Computed values

| compound | space group | case | method | remark | result |
|---|---|---|---|---|---|
| a-Ru24Mo36N40 | - | melt-quench model | r²SCAN on PBEsol geometries | a learned potential made the glass | approximate fraction of the projected DOS at the Fermi energy on Ru atoms 42 %; approximate fraction of the projected DOS at the Fermi energy on Mo atoms 50 %; approximate fraction of the projected DOS at the Fermi energy on N atoms 7 % |
| conversion of adsorbed N2H4 to 2 NH2 adsorbates on acac/Ir(111) at a surface ligand density of 3.1 nm⁻² | - | 1.61 nm² cell, acac: acetylacetonate | rev-vdW-DF2 | this method missed its lab check on clean surfaces' barriers; the layer rearranges into a lower form than its reference; the layer has a lower arrangement that the search missed; the search may have missed a lower arrangement of the layer | reverse activation barrier from the separately adsorbed products 0.35 eV |
| bare (10-10) face of beta-Si3N4 | - | Ru atom (bonded to 10 C, and to Si of the surface) of intact adsorbed RuCp2, adsorbate coverage of 0.76 per nm² | r²SCAN on r²SCAN+rVV10 geometries | less sure, as electrons probably drifted into a level that the hole pulls down | Bader atomic charge q(Ru) in the core-hole final state, hole charge counted 0.21 e; Bader electron gain ΔN of the adsorbate in response to core ionization (overestimates the transferred charge) 0.35 |
| inward diffusion of F at the Si-terminated hexagonal MoSi2(10-11) surface | - | the most weakly bound atom of an adsorbed layer of 5.6 F atoms/nm² (4 per cell), with the others left on the surface, from its most stable site on the surface to that up to 2.15 Å deep | RPBE on rescaled rev-vdW-DF2 geometries | not checked against measurements; the saddle leads to a state with another adatom moved | ZPE-uncorrected overall barrier 5.20 eV |
| wurtzite ZnO | P63mc | interstitial Fe, charge +2, 4 unpaired electrons, no free-carrier scattering, averaged over directions | PBEsol (partly with r²SCAN force constants) + T-matrix and Boltzmann transport | the same calculation in r2SCAN missed its lab check on dopants that give free carriers; the defect's scattering is probably a little low; leaves out scattering by the defect's spin or reorientation; sensitive to a small gap between the defect's levels | concentration of defects at which the phonon thermal conductivity at 300 K falls by 10% 1e+19 cm⁻³; concentration of defects at which the phonon thermal conductivity at 300 K falls by 50% 1.5e+20 cm⁻³ |
| gaseous MgClI | - | name: chloroiodomagnesium | binary-encounter-Bethe (BEB) theory on Hartree-Fock orbitals with an ωB97M-V threshold | this method missed its lab check | σ_max (total electron-impact ionization) 11.3 Å² |
| clean h-La2O3(0001) surface | - | S atom (bonded to H and C, and to La of the surface) of intact adsorbed EtSH, adsorbate coverage of 0.83 per nm² | PBEsol ΔSCF on r²SCAN+rVV10 geometries | its lab check passed, but had no case like this; at best metastable, as a reacted form is lower; a little less sure, as it converged slowly | S 2p3/2 BE (vs. E_vac of the adsorbate-free surface, one-point calibration to experiment) 168.50 eV |
| otherwise clean InSb(110) | - | reaction Cl* + H* → HCl(g) (recombinative desorption) at two bonded surface atoms (In-Cl and Sb-H), 1.80 nm² cell | RPBE//r²SCAN+rVV10 | r2SCAN+rVV10 missed its lab check on barriers | activation barrier 0.98 eV; reverse barrier from the adsorbed products 0.53 eV |
| diamond (Fd-3m structure) in which thallium substitutes for 1.56% of the carbon atoms (2.8×10²¹ impurities per cubic centimeter) | - | neutral dopants arranged periodically, fixed undoped r2SCAN cell, without spin-orbit interaction | TASK on r²SCAN geometries | not checked against measurements; the valence band edge is ill-defined | computed centroid of the second-lowest majority-spin impurity band in the band gap, measured from the valence band maximum 0.80 eV; computed minimum energy of the second-lowest majority-spin defect band within the gap, measured from the valence-band edge 0.61 eV; computed top edge of the second-lowest spin-majority impurity band in the band gap relative to the valence band maximum 1.16 eV; occupation of the second majority-spin in-gap impurity band counted up from the lowest 99 %; Tl site projection of the second-lowest spin-majority in-gap defect band 24 %; fraction of the second-lowest majority-spin in-gap impurity band localized on the neighbors of Tl 35 % |
| formation of Ru(SiCl3)Cl(CO)3 from RuCl2(CO)3 and SiCl2 via gas-phase insertion | - | - | ωB97X-D3(BJ) | - | distance between the Ru and Cl atoms of the reacting bond in the first reactant 2.31 Å; MBO of the reacting Ru–Cl bond in reactant 1 0.95; atomic charge of Ru in the first reactant from Hirshfeld population analysis 0.39 e |
| bixbyite Y2O3 | - | scandium-for-yttrium substitution (Sc_Y), on Y bonded to 6 O at 2.28 Å on average, magnetization 1 μB per cell at charge +1 and 0 μB per cell at charge 0 | hybrid DFT (HSE06) | such energies were too low in their lab check | vertical PL energy, conduction band electron captured by the defect at q = +1 4.08 eV |
| isolated slab with 8 metal-atom layers built from bulk P42/nmc Hf0.5Zr0.5O2 in the (112) orientation | - | Miller indices referred to a 3.6 × 3.6 × 5.2 Å cell, alternating Hf and Zr planes, 3 HCl adsorbed per 37 Å² cell on each surface | r²SCAN+rVV10 | not checked against measurements; it may have no barrier to the lower form; only metastable | E_surf (mean of both faces, relative to the crystal and free HCl at 0 K) -0.32 J/m2; energy with respect to the bulk monoclinic (P21/c) phase and isolated HCl at 0 K 3.9 meV per cation; ΔE above the lowest-energy configuration found for the same film 57 meV per cation |
| near-interface Ga dangling bond backed by three N, SiO2 on the polar faces of Al0.25Ga0.75N | - | 0.6 Å into the Al0.25Ga0.75N from interface 1, the metal face, (0001), of Al0.25Ga0.75N against SiO2, total charge 0, reaction: Ga-H + H′2 → Ga-H′ + HH′ | HSE06 + transition-state theory with a kT/h prefactor | one path at one site in one model; more than one step, with one saddle converged; not checked against measurements | log10(k_f/s⁻¹) with zero-point energy correction at 125 °C 5.9; log10(k_f/s⁻¹) with zero-point energy correction at 400 °C 9.0; log10 k_−1 (k_−1 in s⁻¹, reverse step, ZPE-corrected) at 125 °C 5.9; log10 k_−1 (k_−1 in s⁻¹, reverse step, ZPE-corrected) at 400 °C 9.0 |
| 2H-MoTe2 | P63/mmc | Ge on Mo's site | hybrid DFT (HSE06) | - | upper limit of the stable charge-state range 1 e |
| amorphous In-Zn oxide (In:Zn = 1:5) | - | O atom (bonded to 1 In and 3 Zn at 1.92 to 2.08 Å), defect-free, quenched sample 5 | LAK on r²SCAN geometries | such values missed their lab check; a learned potential made the glass | ¹⁷O quadrupolar coupling constant C_Q 1.46 MHz |
| amorphous In-Zn-O with In:Zn = 2:1 | - | In atom (with a share of the trapped electrons; neighbours O at 2.14, 2.23 and 2.45 Å; H at 1.97 Å; nearest metal In at 3.24 Å; 1.52 Å from the defect) at an O vacancy with one H 3.1 Å away (charge -1; as H on metal; the missing O was bonded to 3 In; the metals nearest to the vacant site are In at 1.5 Å, In at 2.1 Å, In at 2.4 Å, Zn at 2.4 Å and In at 3.6 Å) | HSE06 ΔSCF on r²SCAN geometries | not checked against measurements; a learned potential made the glass; it may ionize in a larger cell; metals trap two of the electrons, and in HSE06 such forms are almost never as stable as charge +1; includes a lasting rearrangement of the glass; without the cell's charged background, about 0.2 eV higher per unit of positive charge | In 3d BE shift vs. mean In BE of the defect-free film -0.26 eV |
| monoclinic ZrO2 | P21/c | N on O's site, on the O site with 3 Zr neighbours at a mean 2.09 Å, net spin 1 μB at charge 0 and 0 μB at charge -1, in a metastable form at charge -1 | hybrid DFT (HSE06) | one charge is never the lowest (negative U); the host also self-traps holes; such barriers missed their lab check, and real ones can be far lower | classical barrier for hole capture at charge state -1 (configuration-coordinate diagram) 0.20 eV; non-radiative hole-capture barrier by Marcus theory, starting from charge state -1 0.17 eV |
| Ru(0001) (clean surface) | - | O atom (bonded to C and Hf, and to Ru of the surface) of intact adsorbed Hf(MeCp)2Me(OMe), adsorbate coverage of 0.63 per nm² | PBEsol ΔSCF on r²SCAN+rVV10 geometries | its lab check passed, but had no case like this; partly dissociated, with a bond stretched by over 18%; at best metastable, as a reacted form is lower | E_B(O 1s) (E_F = 0, calibrated to one experimental line) 531.86 eV |
| an O vacancy near the interface of amorphous HfO2 on amorphous SiO2 | - | 1.5 Å into the amorphous SiO2 from interface 1 | DFT (r2SCAN) | one site in one model; shallow levels aren't counted; the carrier is trapped on other atoms nearby | stable charge state q at E_F = E_V (amorphous HfO2) 2 e; q at E_F = E_CBM of amorphous HfO2 -1 e |
| amorphous Ga-Zn-O with Ga:Zn = 1:2 | - | O atom (bonded to 2 Ga and 1 Zn at 1.82 to 2.00 Å), non-defective cell, melt-quench realization 3 | LAK on r²SCAN geometries | such values missed their lab check; a learned potential made the glass | ¹⁷O quadrupolar coupling constant C_Q 5.36 MHz |
| non-crystalline In–Ga–Zn oxide with [In]:[Ga]:[Zn] = 4:1:1 | - | O atom (bonded to 2 In and 1 Zn; 3.73 Å from the defect) at an O vacancy holding two H (charge +2; as one H on metal and a hydroxyl; the missing O was bonded to 4 In; nearest metals In at 2.1 Å, In at 2.3 Å, In at 2.5 Å, In at 2.6 Å and Ga at 3.3 Å) | LAK on r²SCAN geometries | such values missed their lab check; a learned potential made the glass | ¹⁷O quadrupolar coupling constant C_Q 4.68 MHz |
| amorphous In-Ga oxide (In:Ga = 1:5) | - | O atom (bonded to 1 In and 2 Ga at 1.84 to 2.09 Å), defect-free, quenched sample 3 | r²SCAN with semicore states | such values missed their lab check; a learned potential made the glass | ¹⁷O quadrupolar coupling constant C_Q 4.82 MHz |
| Ge substituted at the Ru position in non-crystalline Ru80P20 | - | site average | RPBE on r²SCAN geometries | not checked against measurements; a learned potential made the glass; sites were chosen for an easy hop of the host's atom | binding energy to a neighboring Ru vacancy (positive = attractive) 0.30 eV; energy barrier for hopping into an adjacent Ru vacancy 0.42 eV |
| TiN | Fm-3m | ordered Si-for-Ti substitution (1 per 8 Ti sites), neutral Ti7SiN8 cell of symmetry Fm-3m, in tension along [100], other stresses relaxed | DFT (r2SCAN) | - | separation of the titanium–nitrogen neighbours most extended by the load at 12.5% applied tensile strain 2.529 Å; separation of the titanium–nitrogen neighbours most extended by the load at 13.8% applied tensile strain 2.608 Å |
| zincblende InP | F-43m | hafnium interstitial defect (Hf_i), ground-state configuration along the migration path | hybrid DFT (HSE06) | the same calculation in r2SCAN missed its lab check | V_rel (q = +4, E_F = VBM) 38.1 Å^3; charge-state +4 relaxation volume, Fermi level pinned to the conduction band edge 94.8 Å^3 |
| wurtzite GaN | P6_3mc | boron-beryllium pair (B_Ga–Be_Ga), charge 0, spin 1/2, about Cs symmetry, nucleus: Ga with 4 N at 1.95 Å, 4.5 Å from the atom with the most spin, mean of 2 alike | DD-PBE0 on HSE06 geometries | the isotropic part lacks core polarization | gallium-69 contact hyperfine constant -4.82 MHz; ⁶⁹Ga anisotropic hyperfine parameter b (A∥ = a + 2b) 0.48 MHz |
| initially bare Au(100), after adsorbing 0.7 I per nm² | - | reaction 1/2 I2(g) → I(surface), 1.34 nm² cell | r²SCAN+rVV10 | this method missed its lab check | coverage-averaged reaction energy, 0 → this coverage -1.53 eV |
| orthorhombic HfO2 | Pca2_1 | carbon-for-oxygen substitution (C_O), O site type: 4 × Hf at mean 2.18 Å, spin polarization 0 μB at q = +6 and 1 μB at q = +5, metastable minimum used for q = +5 | HISS | it has rearranged away from the named sites; one charge is never the lowest (negative U); an unsure charge correction; a lower structure may be missing; such values missed their lab check | vertical PL energy, conduction band electron captured by the defect at q = +6 0.90 eV; vertical defect-to-conduction-band transition energy, initial charge +5 3.40 eV; vertical emission energy for radiative capture of a hole by the defect in charge state +5 3.57 eV; vertical photoionisation energy for hole release from charge state +6 6.07 eV |
| single Mg atom adsorbed on Re(0001) | - | - | RPBE | the same calculation in r2SCAN+rVV10 missed its lab check on metal adatoms | ΔE_ads from the free atom (negative = exothermic) -1.871 eV |
| non-crystalline In–Ga–Zn oxide with [In]:[Ga]:[Zn] = 2:1:2 | - | Zn atom (bonded to 4 O; 3.95 Å from the defect) at an O vacancy holding one H (charge -1; as H on metal; the missing O was bonded to 1 In, 1 Ga and 1 Zn; nearest metals Ga at 1.5 Å, Zn at 1.9 Å, In at 2.0 Å, Zn at 3.4 Å and Zn at 3.7 Å) | DFT (r2SCAN) | such values missed their lab check; a learned potential made the glass; it may ionize in a larger cell; metals trap two of the electrons, and in HSE06 such forms are almost never as stable as charge +1 | ⁶⁷Zn quadrupole coupling constant (C_Q) -24.7 MHz; asymmetry parameter η of the electric field gradient tensor 0.36 |
| (0001) LaF3 | - | reaction La(SCH3)3* → La vacancy + La(SCH3)3(g) at a top La atom (originally bonded to 9 F), surface unit cell of 1.33 nm² | ωB97M-V//r²SCAN+rVV10 | not checked against measurements | E_des of the etch product 7.27 eV |
| wurtzite BeO | P6_3mc | V_Be-mediated In_Be diffusion, path: the lowest for long-range travel within one plane, charge -1 | DFT (r2SCAN) | a rival form or path lies close; not checked against measurements | pressure derivative of the migration barrier, dE_m/dP 2.9 Å^3; dE_m/dε for in-plane biaxial strain, (001) plane (ε > 0 in tension) -105 meV/%; minimum strain derivative of the migration barrier over orientations, uniaxial stress along [100] (tensile strain positive) -86 meV/%; highest change in migration barrier per unit tensile strain over all orientations, uniaxial stress along [100] -5 meV/% |